First-principles data

trigonal KCdZn₂(BO₃)₂F(10-10) slab in P-31c, no. 163, terminated by Zn₂F (out of Zn₂B₂O₂F), with 2 O, B₂O₂ (out of Zn₂B₂O₂F) and 2 O beneath, from the bulk band edges by DFT-r2SCAN -> EA 3.0 eV
monoclinic Ba₂LaMoO₆(31-1) slab in C2/m, no. 12, O-terminated, with O and O beneath, from the bulk band edges by r2SCAN+U -> EA 2.8 eV
triclinic Hg₂(H₄TeO₆)(H₆TeO₆)·2H₂O(10-1) slab in P-1, no. 2, terminated by a half-occupied layer of H, with H, HO, O, HO₂ (out of HO₃), Hg and Te beneath, from the bulk band edges by DFT-HSE06 -> EA 2.8 eV
tetragonal Nd₄Ni₃O₈(101) slab in I4/mmm, no. 139, terminated by a half-occupied layer of O, with Nd, O, Nd, O and NiO beneath, from the bulk band edges by r2SCAN+U (remark: 4f levels left out) -> EA 2.6 eV
cubic ZrV₂O₇(100) slab in Pa-3, no. 205, O-terminated, with V beneath, from the bulk band edges by DFT-HSE06 -> EA 5.9 eV
stannite Cu₂MnSnSe₄(110) slab in I-42m, no. 121, MnSnSe₂-terminated, with Cu₂Se₂ beneath, from the bulk band edges by DFT-HSE06 -> EA 4.6 eV
monoclinic Cu₂Ga₂Se₃S(001) slab in C2, no. 5, Se-terminated, with Ga beneath, from the bulk band edges by DFT-HSE06 -> EA 4.2 eV
Ca2Sn3O8 in C2/m, (001) surface, ending in O over O and 2 Sn, from the bulk band edges by DFT-r2SCAN -> EA 4.2 eV
CuAu-ordered InGaP2 in P-4m2, (001) surface, ending in half a plane of Ga over P, from the bulk band edges by DFT-HSE06 -> EA 3.6 eV
monoclinic Mg₂CdTe₃(010) slab in Cc, no. 9, MgCdTe₂-terminated, with Mg₂Te₂ beneath, from the bulk band edges by DFT-HSE06 -> EA 3.5 eV
tetragonal Ag₂InAlTe₄(101) slab in I-4, no. 82, Ag-terminated, with Te beneath, from the bulk band edges by DFT-HSE06 -> EA 4.0 eV
Ba2CaPd3O6 in Fmmm, (111) surface, ending in O over CaPdO, from the bulk band edges by DFT-r2SCAN -> EA 2.9 eV
monoclinic KBiO₂(001) slab in C2/c, no. 15, O-terminated, with KBi beneath, from the bulk band edges by DFT-r2SCAN -> EA 2.3 eV
Mg2CdZnSe4 in I-42m, (102) surface, ending in Mg2CdZnSe4 over Mg2CdZnSe4, from the bulk band edges by r2SCAN+rVV10 -> EA 4.1 eV
orthorhombic SrGa₂S₄(001) slab in Fddd, no. 70, terminated by a half-occupied layer of Sr, with S beneath, from the bulk band edges by DFT-r2SCAN -> EA 1.4 eV
orthorhombic RbOH(010) slab in Cmc2₁, no. 36, H-terminated, with O beneath, from the bulk band edges by DFT-r2SCAN -> EA -0.4 eV